Simulation summary

Compound; Symmetry; Case; Functional; Remark; Result; measured
rock-salt LaAs; Fm-3m; (001) surface, 12.4 Å film; PBE+SOC; -; vacuum work function 3.66 eV; -
rhombohedral Nb₂Zr₂Sr₃O₁₂; R-3m; -; PBE; doubtful: it includes the strain energy of another functional's geometry; ΔHf -3.01 eV/atom; -
HfTe2; P-3m1; sheet, 2 layers; SCAN; -; vacuum work function 4.84 eV; -
trigonal ordered Mg₀.₂₅Cd₀.₂₅Zn₀.₅S; P3m1; neutral Cd vacancy, under +1.5% of biaxial strain in the (0001) plane, 32-atom cell; PBEsol; doubtful: the moment doesn't fit the electron count, so bands are partly filled on this k-mesh; "net μ_spin per cell 0.710 μB; maximum site-projected spin moment 0.121 μB"; -
Zr3Ga2; P4/mbm; (100) surface, 11.0 Å film; PBE; -; vacuum work function 3.69 eV; -
WC-type TaN; -; (11-20)-oriented surface, 7.3 Å film; r2SCAN; -; "average nearest-neighbor distance 2.144 Å; film thickness (nucleus to nucleus) 5.703 Å; shortest nearest-neighbor distance 2.055 Å"; -
ZrN; -; (10-10) film, about 8 Å thick, with As for the outermost N; PBE; -; vacuum work function 4.82 eV; -
orthorhombic PtCuLa₄O₈; Cmmm; -; PBEsol; -; energy of mixing ΔE_mix (reference states: La₂CuO₄ and La₂PtO₄, both in space group I4/mmm) -18.95 meV atom⁻¹; -
trigonal HfIn₂MgO₆; P-3m1; (11-20)-oriented surface, 5.2 Å film; HSE06@PBE; -; calculated lowest direct bandgap 3.310 eV; -
hexagonal WSi₂; P6₄22; (0001)-oriented surface, 6.6 Å film; rev-vdW-DF2; -; calculated VBM–CBM gap 0.00 eV; WSi2 (hexagonal, P6222): band gap 0.4 eV (film, from temperature dependence of resistivity, resistivity versus temperature)
γ-CuTi-type AgZr; -; (001)-oriented surface, 19.6 Å film; r2SCAN; -; vacuum work function 3.98 eV; -
MoSiC2; R3m; (11-20) surface, 6.2 Å film; PBE; -; surface energy γ 1.84 J m-2; -